Computed values

1. MoNi12Sb3 in P4/mmm: r²SCAN sizes of spin moments (with spin-orbit coupling, Mo) 0.42 μB, net spin moment (with spin-orbit coupling) 2.64 μB per formula unit